| Formula | Space group | Theory | Result |
|---|---|---|---|
| BaRhAsO₆ | P312, no. 149 | r²SCAN | electron effective mass in the ab plane 14 m0; electron effective mass along the c axis 6.0 m0 |
| K₂ThSnTe₄ | P2/m, no. 10 | r2SCAN+rVV10 | electron effective mass me* along the b direction 0.47 m0; effective mass of electrons in the [101] direction 0.71 m0; conduction-band effective mass at 4° from [10−1] 13 m0 |
| K₃In₃OsO₈ | R-3m, no. 166 | r²SCAN | electron effective mass in the ab plane 3.1 m0; electron effective mass along the c axis 44 m0 |
| Mg₂ScSbO₆ | R3, no. 146 | r²SCAN | electron effective mass in the ab plane 0.52 m0; electron effective mass along the c axis 0.62 m0 |
| YbBi₂S₄ | Pnma, no. 62 | r²SCAN | a-axis electron effective mass 1.0 m0; electron effective mass me* along the b direction 1.2 m0; electron effective mass along the c axis 1.4 m0 |
| MgAlF5 | P212121 | r²SCAN | electron effective mass me* along the b direction 0.54 m0; electron effective mass along the c axis 0.54 m0; a-axis electron effective mass 0.55 m0 |
| Cs₃Ag₃As₂ | R-3m, no. 166 | r2SCAN+rVV10 | electron effective mass in the ab plane 0.36 m0; electron effective mass along the c axis 0.70 m0 |
| Ca₄CdF₁₀ | R-3m, no. 166 | r²SCAN | electron effective mass in the ab plane 0.62 m0 |